Formula  Symmetry  Functional  Result
CaAgSn2  I4/mmm  DFT-r2SCAN  interband ε_2 at 0.5 eV 96; interband ε_2 at 0.75 eV 120; interband ε_2 at 1 eV 83; interband ε_2 at 1.25 eV 58; interband ε_2 at 1.5 eV 37; interband ε_2 at 2 eV 19
La6PdGa2  P-62m  DFT-r2SCAN  interband ε_2 at 3 eV 8.8; interband ε_2 at 5 eV 6.4
Y3GeSe2  P-3m1  DFT-r2SCAN  interband ε_2 at 3 eV 7.4; interband ε_2 at 5 eV 6.4
NiRuP6  C2/m  DFT-r2SCAN  interband ε_2 at 0.5 eV 9.0; interband ε_2 at 0.75 eV 5.6; interband ε_2 at 1 eV 5.2; interband ε_2 at 1.25 eV 6.7; interband ε_2 at 1.5 eV 8.7; interband ε_2 at 2 eV 15
LaPd2Au2Zn  Cmmm  DFT-r2SCAN  interband ε_2 at 0.5 eV 72; interband ε_2 at 0.75 eV 42; interband ε_2 at 1 eV 23; interband ε_2 at 1.25 eV 18; interband ε_2 at 1.5 eV 18; interband ε_2 at 2 eV 14
Sc3Au4Zn2Ga2  P-3m1  DFT-r2SCAN  interband ε_2 at 3 eV 13; interband ε_2 at 5 eV 7.1
BaAuAl2Sn  I4mm  DFT-r2SCAN  interband ε_2 at 3 eV 16; interband ε_2 at 5 eV 5.8
La2Pd3AuSb4  P-4m2  DFT-r2SCAN  interband ε_2 at 0.5 eV 62; interband ε_2 at 0.75 eV 46; interband ε_2 at 1 eV 26; interband ε_2 at 1.25 eV 18; interband ε_2 at 1.5 eV 17; interband ε_2 at 2 eV 19
Tl6SeO12  R-3  DFT-r2SCAN  interband ε_2 at 3 eV 2.6; interband ε_2 at 5 eV 3.7
Hf3Se  Cmcm  DFT-r2SCAN  interband ε_2 at 3 eV 15; interband ε_2 at 5 eV 9.4
Y3IrIn3Ge2  P-62m  DFT-r2SCAN  interband ε_2 at 3 eV 20; interband ε_2 at 5 eV 8.2
Sc4GaC2As  P-6m2  DFT-r2SCAN  interband ε_2 at 3 eV 6.7; interband ε_2 at 5 eV 8.4